Calculated properties

The reaction SiCl2(g) → SiCl2* (addition to dangling bonds; the Si atom bridges the two sites) at the two atoms of one dimer (bare Si and bare Si) on otherwise H-covered Si(001)-2×1 (2.36 nm² cell) was studied in r²SCAN+rVV10, where its d(Si–Si) in the product, shorter of two new bonds equals 2.31 Å and its product Si-Si bond distance (longer of the two bonds formed) equals 2.31 Å.